Computed values

amorphous InGaZnO4 of low density (4.75 g/cm³), O atom (neighbours Ga at 1.81 Å (which has 4 O), Ga at 1.89 Å (4 O), Zn at 2.04 Å (4 O)), defect-free, quenched sample 4 by r2SCAN (remark: not checked against measurements; a learned potential made the glass) -> initial-state O 1s core-level binding energy shift relative to the O average in the defect-free film -0.35 eV
a-InGaZnO (In:Ga:Zn = 3:1:1), O atom (neighbours In at 2.03 Å (which has 5 O), In at 2.04 Å (4 O), In at 2.15 Å (6 O); 2.81 Å from the defect) at an O vacancy holding one H (charge -1; as H on metal; the missing O was bonded to 3 In and 1 Ga; nearest metals Ga at 1.7 Å, In at 2.4 Å, In at 2.6 Å, In at 2.9 Å and In at 3.4 Å) by r2SCAN (remark: not checked against measurements; a learned potential made the glass; it may ionize in a larger cell; metals trap two of the electrons, and in HSE06 such forms are almost never as stable as charge +1; includes a lasting rearrangement of the glass; without the cell's charged background, about 0.2 eV higher per unit of positive charge; with the core hole its sign may differ) -> initial-state O 1s core-level binding energy shift relative to the O average in the defect-free film -0.87 eV, change in the atom's initial-state O 1s binding energy on introducing the defect -0.79 eV